Calculated properties

Calculations on the gas-phase dissociative electron attachment e⁻ + Si(OEt) → Si + OEt⁻ with r2SCAN-D4//ωB97X-D3(BJ) (remark: not checked against measurements) yield a thermodynamic threshold (T = 0 K) of 2.86 eV.
Calculations on the ligand transfer O* + NbF5 → O-NbF4* + F*, which hands F to a top Cu atom (originally bonded to 3 O) on bare CuO(111) surface (lateral cell area of 1.39 nm²) with transition-state theory on RPBE//r2SCAN+rVV10 (remark: not checked against measurements; a higher saddle may lie on the way; its electronic state is in doubt; r2SCAN+rVV10 distorts this crystal's cell) yield a log10 of the kinetic constant in s⁻¹ for the adsorbed molecule passing over the barrier at 150 °C of 3.1, a log10 of the kinetic constant in s⁻¹ for the adsorbed molecule passing over the barrier at 250 °C of 4.8 and a log10 of the kinetic constant in s⁻¹ for the adsorbed molecule passing over the barrier at 350 °C of 6.0.
With r2SCAN-D4//ωB97X-D3(BJ), we obtain for Cl atom loss from gaseous InCl3(PH3) to form InCl2(PH3) (remark: not checked against measurements) a BDE(0 K) of 3.84 eV.
Calculations on the gas-phase dissociative electron attachment e⁻ + Ti(NH2)2(NMe2)2 → Ti(NH2)(NMe2)2 + NH2⁻ with ωB97M-V//ωB97X-D3(BJ) (remark: not checked against measurements) yield a thermodynamic threshold (T = 0 K) of 2.99 eV.
With r2SCAN+rVV10, we obtain for Li/h-BN free-standing monolayer with a pentagon-heptagon grain boundary, tilt angle 21.8°, homoelemental B-B bonds (one Li atom) (where the adatom comes to rest after approaching the upper face) (remark: this method missed its lab check) a z (mid-plane of the sheet = 0) of 1.97 Å.
Calculations on Mo(NH)F4 on Mo/N-terminated β-Mo2N(001) with rev-vdW-DF2 yield an adsorbate net charge from Bader charge analysis of -1.46 e, a ΔΦ (after minus before adsorption) at one adsorbate per 1.08 nm² of 1.04 eV and a wavenumber of the stiffest harmonic adsorbate mode of 3385 cm-1.
Calculations on H loss from CH3CH2CH2CH* to give CH3CH2CH2C* and H* on the Si-terminated (210) facet of HfSi (axis convention b < c < a) with harmonic transition-state theory on optB88-vdW//rev-vdW-DF2 (remark: the same calculation in rev-vdW-DF2 missed its lab check on barriers) yield a log10(kf/s⁻¹) at 200 °C of 2.8, a log10(kf/s⁻¹) at 300 °C of 4.6, a log10(kf/s⁻¹) at 400 °C of 6.0 and a base-10 logarithm of the per-site reverse rate constant in s⁻¹ at 300 °C and unit coverages of 6.8.
Calculations on a melt-quenched Ti3SiN4 film of about 10 Å thickness between two fcc Rh(111) crystals (mean of 3 small samples, listed from the bottom up, close-packed rows parallel, the two leads aligned) with r2SCAN (remark: this method missed its lab check; a learned potential made the glass) yield an unrelaxed work of separation at the weakest rigid cut of 3.70 J m-2 and a relaxed W_sep, weakest rigid-cut plane of 3.00 J m-2.
With rev-vdW-DF2, we obtain for the reaction cyclo[C(CH3)(Si)CHCHCHCH]* → (MeCp)* + Si* on Si-terminated PtSi(011) (axes b < a < c) (remark: not checked against measurements) a reaction energy at infinite separation of the adsorbed species of 0.09 eV.
Calculations on P42/nmc-phase Hf0.5Zr0.5O2 whose cation sites are 6.25% Ga and whose O sites are 1.56% vacant, the vacancies compensating the dopant (film constrained in plane to the (111) net of the polar phase, biaxially strained by +3%, own lowest-energy orientation, alloy modeled by one Hf15Zr15Ga2O63 SQS) with r2SCAN+rVV10 (remark: this method missed its lab check; the tetragonal cell is distorted, and is tetragonal only on average) yield a direction-averaged clamped-strain static permittivity of 41.6, a clamped static out-of-plane κ for a fourfold axis about 55° to the film normal of 32.0, a smallest eigenvalue of the static εr tensor at zero strain change of 18.6, an intermediate principal component of the static permittivity tensor (clamped) of 35.6 and an ε_max^S (static, largest principal value) of 70.6.
With one-shot HSE06 on r2SCAN+rVV10 orbitals and geometries, we obtain for a free-standing (-101) film of 6 cation layers cut from monoclinic (P21/c) Hf0.5Zr0.5O2 (Hf and Zr in alternate planes, bare) (remark: not checked against measurements) a surface energy (mean of both faces) of 1.37 J m-2 and a total energy relative to the bulk m-phase (P21/c) of 498.3 meV per cation.
Calculations on an unsupported w-AlN(11-20) film (P6_3mc, 10 cation layers) (with 1 adsorbed H2O per face in a 27 Å² surface unit cell) with one-shot HSE06 on r2SCAN+rVV10 orbitals and geometries (remark: not checked against measurements; sensitive to the arrangement of H; the k-mesh can miss a band edge) yield an electron affinity measured from the bulk EC to the mean of the two surface vacuum levels of 1.33 eV.